Calculated properties

harmonic transition-state theory on RPBE//rev-vdW-DF2 run on the reaction CH3* → CH2* + H* on Rh(211) finished: log10(kf/s⁻¹) at 200 °C = 9.4, log10(kf/s⁻¹) at 300 °C = 10.0, log10(kf/s⁻¹) at 400 °C = 10.5, log10 of the reverse rate coefficient in s⁻¹ per surface site at 300 °C, for unit coverages of the reacting species = 8.9
harmonic transition-state theory on optB88-vdW//rev-vdW-DF2 run on reaction PhMe* → cyclo[C(CH2)CHCHCHCHCH]* + H* on Mo(110) (remark: the same calculation in rev-vdW-DF2 missed its lab check on barriers) finished: log10(kf/s⁻¹) at 200 °C = 10.9, log10(kf/s⁻¹) at 300 °C = 11.3, log10(kf/s⁻¹) at 400 °C = 11.5, log10 of the reverse rate coefficient in s⁻¹ per surface site at 300 °C, for unit coverages of the reacting species = 4.8, reactive sticking coefficient at 300 °C (log10) = 0.0
harmonic transition-state theory on rev-vdW-DF2 run on dissociation of adsorbed BHOC(CH3)(CHC(CH3)(O)) into acac* and BH* on Ni(111), acac: acetylacetonate (remark: this method missed its lab check on barriers) finished: log10(kf/s⁻¹) at 200 °C = 0.8, log10(kf/s⁻¹) at 300 °C = 3.0, log10(kf/s⁻¹) at 400 °C = 4.6, log10 of the reverse rate coefficient in s⁻¹ per surface site at 300 °C, for unit coverages of the reacting species = 7.9
harmonic transition-state theory on optB88-vdW//rev-vdW-DF2 run on WBr* → W* + Br* on W(110) (remark: the same calculation in rev-vdW-DF2 missed its lab check on barriers) finished: log10(kf/s⁻¹) at 200 °C = 9.7, log10(kf/s⁻¹) at 300 °C = 10.2, log10(kf/s⁻¹) at 400 °C = 10.5, log10 of the reverse rate coefficient in s⁻¹ per surface site at 300 °C, for unit coverages of the reacting species = 9.3
harmonic transition-state theory on RPBE//rev-vdW-DF2 run on the reaction (Cp)* → cyclo[CCHCHCHCH]* + H* on Ni/Si-terminated NiSi(010) (axes b < a < c) (remark: a much lower path may exist) finished: log10(kf/s⁻¹) at 200 °C = 0.9, log10(kf/s⁻¹) at 300 °C = 3.3, log10(kf/s⁻¹) at 400 °C = 5.0, log10 of the reverse rate coefficient in s⁻¹ per surface site at 300 °C, for unit coverages of the reacting species = 4.0
harmonic transition-state theory on r2SCAN+rVV10//rev-vdW-DF2 run on reaction Ru(CH2CHCHCH2)(PhEt)* + O* → Ru(CH2CHCHCH)(PhEt)* + OH* on Ru(10-11), PhEt: ethylbenzene (remark: the same calculation in rev-vdW-DF2 missed its lab check on barriers) finished: log10 of the forward rate constant in s⁻¹ at 200 °C, per site at unit coverages = -3.2, log10 of the forward rate constant in s⁻¹ at 300 °C, per site at unit coverages = -0.3, log10 of the forward rate constant in s⁻¹ at 400 °C, per site at unit coverages = 1.8, log10 of the reverse rate coefficient in s⁻¹ per surface site at 300 °C, for unit coverages of the reacting species = 3.8
harmonic transition-state theory on optB88-vdW//rev-vdW-DF2 run on dissociation of adsorbed SiH2SiH2 into 2 adsorbed SiH2 on the Si-terminated TaSi2(10-12) surface (remark: the same calculation in rev-vdW-DF2 missed its lab check on barriers; an adsorbate has partly split) finished: log10(kf/s⁻¹) at 200 °C = 9.5, log10(kf/s⁻¹) at 300 °C = 10.0, log10(kf/s⁻¹) at 400 °C = 10.3
harmonic transition-state theory on r2SCAN+rVV10//rev-vdW-DF2 run on splitting of CHOH* into CH* + OH* on the mixed silicon/titanium-terminated Ti5Si3(0001) surface (remark: the same calculation in rev-vdW-DF2 missed its lab check on barriers; run without spin, with rev-vdW-DF2's change with spin added; the program warned about an electronic state) finished: log10(kf/s⁻¹) at 200 °C = 12.2, log10(kf/s⁻¹) at 300 °C = 12.4, log10(kf/s⁻¹) at 400 °C = 12.5, log10 of the reverse rate coefficient in s⁻¹ per surface site at 300 °C, for unit coverages of the reacting species = -10.8
harmonic transition-state theory on rev-vdW-DF2 run on CHCHCCHCHO(a) → CHCHCCHCO(a) + H(a) on the Cu(111) facet (remark: this method missed its lab check on barriers) finished: log10(kf/s⁻¹) at 200 °C = 6.1, log10(kf/s⁻¹) at 300 °C = 7.4, log10(kf/s⁻¹) at 400 °C = 8.3, log10 of the reverse rate coefficient in s⁻¹ per surface site at 300 °C, for unit coverages of the reacting species = 10.1
harmonic transition-state theory on optB88-vdW//rev-vdW-DF2 run on reaction Ni(Cp)* → Ni(cyclo[CCHCHCHCH])* + H* on Al/Ni-terminated NiAl(110) (remark: the same calculation in rev-vdW-DF2 missed its lab check on barriers) finished: log10(kf/s⁻¹) at 200 °C = -6.9, log10(kf/s⁻¹) at 300 °C = -3.5, log10(kf/s⁻¹) at 400 °C = -1.1, log10 of the reverse rate coefficient in s⁻¹ per surface site at 300 °C, for unit coverages of the reacting species = 5.4
harmonic transition-state theory on optB88-vdW//rev-vdW-DF2 run on the reaction (Cp)* → cyclo[CCHCHCHCH]* + H* on Co/Si-terminated CoSi2(110) (remark: the same calculation in rev-vdW-DF2 missed its lab check on barriers) finished: log10(kf/s⁻¹) at 200 °C = 1.6, log10(kf/s⁻¹) at 300 °C = 3.8, log10(kf/s⁻¹) at 400 °C = 5.3, log10 of the reverse rate coefficient in s⁻¹ per surface site at 300 °C, for unit coverages of the reacting species = 5.2
harmonic transition-state theory on optB88-vdW//rev-vdW-DF2 run on the reaction Ru(CH3C(CH2)CH3)Cl3* → RuCl3* + CH3C(CH2)CH3* on Al-terminated RuAl(100) (remark: the same calculation in rev-vdW-DF2 missed its lab check on barriers; only an estimate, as no saddle converged) finished: log10(kf/s⁻¹) at 200 °C = 3.3, log10(kf/s⁻¹) at 300 °C = 5.5, log10(kf/s⁻¹) at 400 °C = 7.0
harmonic transition-state theory on RPBE//rev-vdW-DF2 run on reaction Nb(N(CH3)2)2* → Nb(N(CH3)2)* + N(CH3)2* on Si-terminated NbSi2(10-12) finished: log10(kf/s⁻¹) at 200 °C = 10.4, log10(kf/s⁻¹) at 300 °C = 11.1, log10(kf/s⁻¹) at 400 °C = 11.6, log10 of the reverse rate coefficient in s⁻¹ per surface site at 300 °C, for unit coverages of the reacting species = 7.2
harmonic transition-state theory on rev-vdW-DF2 run on the reaction Al(CH3CH(CH2)CH3)3Cl* → Al(CH3CH(CH2)CH3)3* + Cl* on Al-terminated θ-CuAl2(001) (remark: this method missed its lab check on barriers; no saddle was found on the path) finished: log10(kf/s⁻¹) at 200 °C = 8.5, log10(kf/s⁻¹) at 300 °C = 9.6, log10(kf/s⁻¹) at 400 °C = 10.3, log10 of the reverse rate coefficient in s⁻¹ per surface site at 300 °C, for unit coverages of the reacting species = 9.6
harmonic transition-state theory on RPBE//rev-vdW-DF2 run on bond scission in adsorbed CH3NH2 yielding CH2NH2* + H* on the Si/Ti-terminated (131) plane of the C54 polymorph of TiSi2 (Miller indices for a < b < c) finished: log10(kf/s⁻¹) at 200 °C = 0.6, log10(kf/s⁻¹) at 300 °C = 2.5, log10(kf/s⁻¹) at 400 °C = 3.9, log10 of the reverse rate coefficient in s⁻¹ per surface site at 300 °C, for unit coverages of the reacting species = 8.1, reactive sticking coefficient at 300 °C (log10) = -5.2
harmonic transition-state theory on RPBE//rev-vdW-DF2 run on dissociation of SiH2N(C(CH3)(NCH(CH3)2))(CH(CH3)2)* into SiHN(C(CH3)(NCH(CH3)2))(CH(CH3)2)* and H* on the Co(0001) surface (remark: the barrier may be far too high, as the path may not begin at the reactant's lowest pose) finished: log10(kf/s⁻¹) at 200 °C = 0.9, log10(kf/s⁻¹) at 300 °C = 2.9, log10(kf/s⁻¹) at 400 °C = 4.4, log10 of the reverse rate coefficient in s⁻¹ per surface site at 300 °C, for unit coverages of the reacting species = -2.5
harmonic transition-state theory on optB88-vdW//rev-vdW-DF2 run on loss of one O atom from adsorbed MoOI2 to the surface, forming MoI2* and O*, on Si-terminated Mo3Si(110) (remark: the same calculation in rev-vdW-DF2 missed its lab check on barriers; the saddle has no imaginary mode on a rigid slab) finished: log10(kf/s⁻¹) at 200 °C = 3.6, log10(kf/s⁻¹) at 300 °C = 5.2, log10(kf/s⁻¹) at 400 °C = 6.3, log10 of the reverse rate coefficient in s⁻¹ per surface site at 300 °C, for unit coverages of the reacting species = 7.2
harmonic transition-state theory on optB88-vdW//rev-vdW-DF2 run on dissociation of Al(CH3CH(CH2)CH3)3Br* into Al(CH3CH(CH2)CH3)3* and Br* on Al/Sc-terminated Al3Sc(111) (remark: the same calculation in rev-vdW-DF2 missed its lab check on barriers; only an estimate, as no saddle converged) finished: log10(kf/s⁻¹) at 200 °C = 8.8, log10(kf/s⁻¹) at 300 °C = 9.5, log10(kf/s⁻¹) at 400 °C = 10.0, log10 of the reverse rate coefficient in s⁻¹ per surface site at 300 °C, for unit coverages of the reacting species = 6.9
harmonic transition-state theory on rev-vdW-DF2 run on elementary step Al(CH3)2ClF* → Al(CH3)ClF* + CH3* on Al-terminated γ-phase TiAl(110) (remark: this method missed its lab check on barriers) finished: log10(kf/s⁻¹) at 200 °C = 3.0, log10(kf/s⁻¹) at 300 °C = 4.5, log10(kf/s⁻¹) at 400 °C = 5.5, log10 of the reverse rate coefficient in s⁻¹ per surface site at 300 °C, for unit coverages of the reacting species = 4.2
harmonic transition-state theory on optB88-vdW//rev-vdW-DF2 run on the reaction CH3CH2CH2C* → CH3CH2CHC* + H* on Pt(111) (remark: the same calculation in rev-vdW-DF2 missed its lab check on barriers) finished: log10(kf/s⁻¹) at 200 °C = 3.4, log10(kf/s⁻¹) at 300 °C = 5.1, log10(kf/s⁻¹) at 400 °C = 6.3, log10 of the reverse rate coefficient in s⁻¹ per surface site at 300 °C, for unit coverages of the reacting species = 6.2
harmonic transition-state theory on optB88-vdW//rev-vdW-DF2 run on Al(N(CH3)2)F2(ad) dissociation to AlF2(ad) + N(CH3)2(ad) over Al3Ti(110) (Al termination) (remark: the same calculation in rev-vdW-DF2 missed its lab check on barriers) finished: log10(kf/s⁻¹) at 200 °C = 3.1, log10(kf/s⁻¹) at 300 °C = 4.9, log10(kf/s⁻¹) at 400 °C = 6.2, log10 of the reverse rate coefficient in s⁻¹ per surface site at 300 °C, for unit coverages of the reacting species = 8.1, reactive sticking coefficient at 300 °C (log10) = 0.0
harmonic transition-state theory on RPBE//rev-vdW-DF2 run on breakdown of CCN already adsorbed on Si-terminated NiSi2(111) into CN* and adsorbed C finished: log10(kf/s⁻¹) at 200 °C = -4.8, log10(kf/s⁻¹) at 300 °C = -1.5, log10(kf/s⁻¹) at 400 °C = 0.9, log10 of the reverse rate coefficient in s⁻¹ per surface site at 300 °C, for unit coverages of the reacting species = 4.3
harmonic transition-state theory on optB88-vdW//rev-vdW-DF2 run on dissociation of adsorbed C2H2 into 2 adsorbed CH on the Al-terminated Al3Ta(110) surface (remark: the same calculation in rev-vdW-DF2 missed its lab check on barriers) finished: log10(kf/s⁻¹) at 200 °C = 5.2, log10(kf/s⁻¹) at 300 °C = 6.6, log10(kf/s⁻¹) at 400 °C = 7.7, log10 of the reverse rate coefficient in s⁻¹ per surface site at 300 °C, for unit coverages of the reacting species = 6.3, reactive sticking coefficient at 300 °C (log10) = 0.0
harmonic transition-state theory on rev-vdW-DF2 run on BH3* + F* -> BH2* + HF* on Ir (111) (remark: this method missed its lab check on barriers) finished: log10 of the forward rate constant in s⁻¹ at 200 °C, per site at unit coverages = 8.7, log10 of the forward rate constant in s⁻¹ at 300 °C, per site at unit coverages = 9.5, log10 of the forward rate constant in s⁻¹ at 400 °C, per site at unit coverages = 10.0, log10 of the reverse rate coefficient in s⁻¹ per surface site at 300 °C, for unit coverages of the reacting species = 8.4